Computed values

formula & space group & case & functional & a [angstrom] & unit-cell parameter c [angstrom] & theoretical density [g/cc] & mean NN distance [angstrom] & minimum first-shell distance around N [angstrom] & longest N–neighbour distance in the first coordination sphere [angstrom] \\
\hline
ZrRuN₂ & R3̄m, No. 166 & -1% biaxial strain in the (0001) plane & PBE & 3.285 & 13.57 & 8.657 & 2.187 & 2.165 & 2.253 \\